First-principles data

[r²SCAN] diamond cubic Si (Fd-3m), B on Si's site next to N on Si's site, charge -1, C3v symmetry, atom: the defect's N, with 3 Si as neighbours: largest principal self-force constant with all other atoms frozen = 19.1 eV/Å², middle eigenvalue of the on-site force-constant matrix with all other atoms held fixed = 18.9 eV/Å², on-site IFC (softest axis, other atoms fixed) = 5.51 eV/Å²
[HSE] wurtzite ZnO with 4.17% Sr on the cation sublattice, relaxed lattice parameters and positions (zero stress), one Zn46Sr2O48 SQS, no configurational averaging (remark: not checked against measurements): a-axis length = 3.278 Å, c-axis lattice parameter = 5.250 Å
[B2GP-PLYP-D3(BJ)//ωB97X-D3(BJ)] the gas-phase dissociative electron attachment e⁻ + SiFClBrI → SiFClBr⁻ + I (remark: not checked against measurements): 0 K thermochemical limit for the reaction = 0.31 eV
[RPBE ΔSCF on r2SCAN+rVV10 geometries] TaN(100) (cubic, clean, distorted), Si atom (in C3H9Si; bonded to 3 C, and to Ta of the surface) of reacted SiMe3(NHSiMe3) (split into C3H10NSi (on Ta) and C3H9Si (on Ta)), surface coverage 0.65 nm⁻² (remark: not checked against measurements; the thin slab distorts; the surface is metastable, as it has a lower form; the slab is probably too thin, so it may be 0.4 eV off; other products may be lower): core-level Si 2p3/2 binding-energy shift (relative to Si bonded to N and 3 C in gaseous SiMe3(NHSiMe3), after adding the adsorbate-free surface's work function) = -2.94 eV
[r2SCAN+rVV10] 4-monolayer MoSe2 film in the AbA/BcB/CaC/AbA configuration, stacking listed bottom to top, anions in uppercase (remark: not checked against measurements): mean electrostatic potential at the atomic positions in layer 2 referenced to that in layer 1 (bottom layer counted first) = -40.6 mV, interlayer electron transfer from layer 1 up to layer 2 = 1.41 ×10¹² cm⁻², mean electrostatic potential at the atomic positions in layer 3 referenced to that in layer 2 (bottom layer counted first) = -49.8 mV, interlayer electron transfer from layer 2 up to layer 3 = 1.51 ×10¹² cm⁻², mean electrostatic potential at the atomic positions in layer 4 referenced to that in layer 3 (bottom layer counted first) = -55.6 mV, interlayer electron transfer from layer 3 up to layer 4 = 1.56 ×10¹² cm⁻²
[TASK on r2SCAN geometries] heavily tantalum-doped In2O3 (Ia-3) with 6.25% indium-site substitution (1.9×10²¹ cm⁻³), r2SCAN cell dimensions of the dopant-free crystal, periodic neutral dopants on 6-coordinate sites with O ligands, local point group 2, spin-orbit effects excluded (remark: not checked against measurements; another form is close in energy, and other methods may prefer it; its carriers just fill a band of the ordered array, and might be free in a random alloy): doping-induced shift of the lowest VBM-derived level = -0.225 eV, VBM spectral weight (lowest split component) = 51 %, energy shift upon doping of the second-lowest component of the split valence band maximum = -0.104 eV, spectral weight of the second-lowest sublevel of the split valence band edge = 27 %
[r2SCAN on PBEsol geometries] amorphous Ta48Al12C40, melt-quenched (remark: some light atoms bonded to each other; one sample is partly crystalline; a learned potential made the glass): DOS(E_F) = 0.33 states/(eV atom)
[harmonic transition-state theory on RPBE//rev-vdW-DF2] the reaction SiHN(C(CH3)(NCH3))(CH3)* → SiN(C(CH3)(NCH3))(CH3)* + H* on Si-terminated MnP-type RhSi(011) (axes b < a < c): decadic logarithm of the forward rate coefficient in s⁻¹ at 200 °C = 11.7, decadic logarithm of the forward rate coefficient in s⁻¹ at 300 °C = 12.0, decadic logarithm of the forward rate coefficient in s⁻¹ at 400 °C = 12.2, 300 °C reverse rate constant per site at unit coverages, log10(k/s⁻¹) = 8.9
[PBEsol ΔSCF on r2SCAN+rVV10 geometries] pristine ruthenium (0001) substrate, surface Ru atom (bonded to 9 Ru, and to N of the adsorbate; 0.1 Å above the adsorbate-free surface's top heavy atom) beside reacted SiH2(NMe2)2 (split into C4H13N2Si (on Ru) and H (on Ru)), surface coverage 0.99 nm⁻² (remark: its lab check passed, but had no case like this; other products may be lower): binding energy E_b of the ruthenium 3d5/2 level with respect to the Fermi energy after calibration to one experimental line = 279.87 eV, Ru 3d5/2 BE shift from the substrate signal = -0.12 eV
[rev-vdW-DF2//r2SCAN+rVV10] amorphous Si3N4 with surface densities of 4.3 NH2 and 4.3 NH per nm², MoO2Cl2 adsorbed on a full inhibitor layer of benzotriazole (bound by benzotriazole + NH2* → C6H4N3* + NH3; 3.4 per nm²), less one molecule per cell,, A = 1.16 nm² per cell (remark: not checked against measurements; one patch of a glass that a learned potential made; the slab has a lower form): molecular adsorption energy (negative if bound) = -1.01 eV
[PBEsol ΔSCF on r2SCAN+rVV10 geometries] bare GaN(10-10), Cl atom (bonded to Ga of the surface) of reacted BCl3 (split into BCl2 (on N) and Cl (on Ga)), coverage 1.01 per nm² (remark: not checked against measurements; other products may be lower): Cl 2p3/2 CLS vs. B-bonded Cl in gas-phase BCl3 = -3.92 eV
[ωB97M-V/SMD//B3LYP-D4 with no outer waters] [HfF(OH)4(H2O)]- (solvent: water), octahedral coordination, spin singlet: Hf-F bond order (Wiberg) = 0.57, smallest Wiberg bond order among the Hf–OH bonds = 0.68, largest Hf–hydroxide Wiberg bond order = 0.78, Hf–OH₂ bond order (Wiberg) = 0.26